r2SCAN gives the complex of an interstitial C atom and a substitutional P_Cu defect in Cu [Fm-3m, #225] (108-site supercell, 1.75 Å apart, sharing no host neighbours, C beside 4 Cu) a change in relaxation volume upon pair formation of -0.3 Å³, a max. displacement of a matrix atom of 0.10 Å, a C Bader charge of -1.32 e, a d_min(C-Cu) of 1.97 Å, a P Bader charge of 0.28 e and a d_min(P-Cu) of 2.27 Å.

r²SCAN+rVV10 predicts that the reaction Ru(tmm)(CO)3 → Ru(tmm)(CO)2* + CO (Ru(tmm)(CO)3 = tricarbonyl(trimethylenemethane)ruthenium) at a full inhibitor layer of bis(dimethylamino)dimethylsilane (bound by SiMe2(NMe2)2 + H* → SiC4H12N* + C2H7N; 2.3 per nm²) on m-ZrO₂(-111) hydroxylated with 4.5 bridging OH nm⁻² (1.33 nm² cell) (remark: not checked against measurements; from a constrained structure, not a true saddle; the reference layer relaxed to a lower form) has a transition-state energy referenced to the reactants at infinite separation of 5.48 eV, an Ea from the adsorbed state of 5.87 eV and a change in transition-state energy on inhibition, inhibited minus uninhibited, most favourable site on each surface of 4.78 eV.